Simulation summary

zircon (ZrSiO4), N_O, net spin 1 μB at charge 0 and 0 μB at charge -1; DD-r²SCAN; mass-weighted atomic displacement between the relaxed 0 and -1 charge states 2.13 amu^½ Å; maximum ionic displacement between the 0 and -1 charge states 0.15 angstrom
amorphous In-Ga-Zn-O (In:Ga:Zn = 1:1:4), In atom (bonded to 4 O; 3.25 Å from the defect) at an O vacancy holding one H (charge -1; as H on metal; the missing O was bonded to 1 In, 1 Ga and 2 Zn; nearest metals Ga at 1.9 Å, Zn at 2.1 Å, In at 2.4 Å, Zn at 2.6 Å and In at 3.3 Å); HSE06 on r²SCAN geometries (remark: such values missed their lab check, which had only other elements; a learned potential made the glass; it may ionize in a larger cell; metals trap two of the electrons, and in HSE06 such forms are almost never as stable as charge +1; the sign means little, as η is near 1); C_Q(¹¹⁵In) 122 MHz
HfSiO4 (space group I41/amd), Ir on Si's site; DD-RSH-CAM (remark: spin-orbit coupling matters here, and is left out; less sure for a partly filled d or f shell); (-1/-2) level relative to the valence band maximum 6.08 eV; (-1/-2) level's depth below the conduction band minimum 2.82 eV; (-2/-4) level relative to the valence band maximum 6.72 eV; (-2/-4) level's depth below the conduction band minimum 2.18 eV
amorphous In-Ga-Zn-O (In:Ga:Zn = 1:3:2), Ga atom (bonded to 4 O; 2.44 Å from the defect) at interstitial H (charge +1; as a hydroxyl; nearest metals Ga at 2.4 Å, In at 2.6 Å, Ga at 2.7 Å, Zn at 2.9 Å and Ga at 3.2 Å); DFT (r2SCAN) (remark: such values missed their lab check; a learned potential made the glass); quadrupole interaction constant C_Q of the ⁷¹Ga nucleus -17.6 MHz; quadrupolar asymmetry parameter η_Q 0.67
antipolar orthorhombic (Pbca) HfO2 with Sc on 12.5% of the cation sites and compensating vacancies on 3.12% of the O sites, clamped to the polar phase's (001) plane at 0% biaxial strain, in its own lowest orientation, one quasi-random Hf28Sc4O62 cell; DFT (LDA) (remark: not checked against measurements); shortest axis of the pseudocubic unit cell 4.986 angstrom; intermediate-length cell edge in the pseudocubic setting 5.009 angstrom; longest cell edge in the pseudocubic setting 5.154 angstrom
underdense amorphous InGaZnO4 of density 5.53 g/cm³, O atom (bonded to 1 In, 1 Ga and 2 Zn; 3.31 Å from the defect) at an O vacancy holding two H (charge 0; as two H on metals; the missing O was bonded to 3 In and 1 Ga; nearest metals Ga at 1.9 Å, In at 2.3 Å, In at 2.4 Å, In at 2.8 Å and Zn at 3.3 Å); DFT (r2SCAN) (remark: not checked against measurements; a learned potential made the glass; includes a lasting rearrangement of the glass; with the core hole its sign may differ); initial-state oxygen 1s core-electron binding energy minus its mean value in the film without defects -0.04 eV; ΔE_B(O 1s, initial state) with respect to the same site in the defect-free cell 0.09 eV
Mg grain-boundary diffusion in the (10-12)[1-210] symmetric tilt GB of HCP Ru; DFT-PBEsol (remark: the same calculation in r2SCAN missed its lab check); segregation energy relative to the most stable site in bulk Ru (negative = favourable) -0.62 eV
overall deposition reaction Co(CH2CHCH2)(CO)3(g) + 6 H2O(g) → Co(s) + 3 CO2(g) + 3 CO(g) + 17/2 H2(g); ωB97M-V with measured sublimation enthalpies (remark: this method missed its lab check); reaction enthalpy at 298 K 2.38 eV
β-Si3N4(0001) with 6.0 Si-H and 6.0 NH per nm², etch step (*N)2(*NH)SiH + HF(g) → (*N)2(*NH)SiF + H2(g) (HF replacing H), 1.50 nm² cell; r²SCAN+rVV10 (remark: charges from the smooth valence density); net Bader charge on the Si atom involved in the reaction at the transition state 3.08 e; net Bader charge on the F atom involved in the reaction at the transition state -0.78 e
(110)-oriented molybdenum with 1.2 × 10¹⁴ bromine atoms/cm² added to its bare surface, recoil ejection of Br from the surface, kick along the outward normal to the Br atom, which has 3 Br-Mo bonds to the surface and is outermost, 0.84 nm² cell at 0 K; r²SCAN molecular dynamics (remark: not checked against measurements); estimated outward kinetic energy E_k retained by the bromine atom after ejection by a recoil of 4.379 eV 0.15 eV; estimated outward kinetic energy E_k retained by the bromine atom after ejection by a recoil of 6.061 eV 1.86 eV
amorphous In-Ga-Zn oxide (In:Ga:Zn = 3:1:1), In atom (neighbours O at 2.08, 2.12, 2.14, 2.15 and 2.22 Å; nearest metal Zn at 3.27 Å; 2.44 Å from the defect) at an O vacancy (charge +2; the missing O was bonded to 3 In; nearest metals In at 2.4 Å, In at 2.5 Å, In at 3.0 Å, Zn at 3.1 Å and In at 3.2 Å); LAK on r²SCAN geometries (remark: such values missed their lab check, which had only other elements; a learned potential made the glass); C_Q(¹¹⁵In) 264 MHz; quadrupolar asymmetry parameter η_Q 0.62
diffusion of the pair of substitutional Mg and a vacancy on Ni sites along the Σ3 (111)[1-10] symmetric tilt grain boundary in CsCl-type NiAl; DFT-PBEsol (remark: not checked against measurements; a path might leave an antisite behind; a lower path may exist); diffusion barrier along [1-10] 2.58 eV; diffusion barrier along [11-2] 2.58 eV; minimum migration barrier over directions, relative to the bulk value -0.11 eV; migration barrier in the easiest direction minus the bulk's, plus the segregation energy -0.93 eV
near-interface oxygen vacancy in a-La2O3/a-SiO2, 6.0 Å into the amorphous SiO2 from interface 1, at a site bonded to 2 Si; hybrid DFT (HSE06) (remark: one site in one model; this method missed its lab check); (+2/0) charge transition level above the VBM of amorphous La2O3 0.30 eV; energy from the +2/0 transition level up to the amorphous La2O3 CBM 4.42 eV; (+2/0) charge transition level above the VBM of amorphous SiO2 2.30 eV; energy from the +2/0 transition level up to the amorphous SiO2 CBM 5.18 eV
Nb(110) slab, initially bare, with I surface coverage of 13.0 atoms per square nanometre, reaction 1/2 I2(g) → I(surface), 0.92 nm² cell; r²SCAN+rVV10 (remark: this method missed its lab check; a rebuilt layer, which a real surface needn't reach); average ΔE of reaction over the coverage range from zero to the present coverage -1.79 eV; mean reaction energy between 9.8 nm⁻² and this coverage -0.57 eV
non-crystalline In-Ga oxide of metal composition In:Ga = 2:1, O atom (bonded to 1 In and 2 Ga; 3.11 Å from the defect) at an O vacancy (charge 0; the missing O was bonded to 2 In and 1 Ga; nearest metals Ga at 1.6 Å, In at 1.9 Å, In at 2.6 Å, Ga at 3.1 Å and In at 3.6 Å); LAK on r²SCAN geometries (remark: such values missed their lab check; a learned potential made the glass); C_Q(¹⁷O) 4.34 MHz
gallium nitride, Fe_Ga-N_i associate, net spin 4 μB at charge +2 and 3 μB at charge +1; hybrid DFT (HSE06) (remark: may be a broken-symmetry spin state; such values missed their lab check); lattice relaxation energy in charge state +2, starting from the relaxed structure of charge state +1 0.82 eV; Huang–Rhys S of the final charge state +2 after a vertical transition at the geometry of charge state +1 30; ħω_eff, charge state q = +2, along the +2/+1 configuration coordinate 24 meV; lattice relaxation energy in charge state +1, starting from the relaxed structure of charge state +2 1.17 eV; Huang–Rhys S of the final charge state +1 after a vertical transition at the geometry of charge state +2 28; ħω_eff, charge state q = +1, along the +2/+1 configuration coordinate 38 meV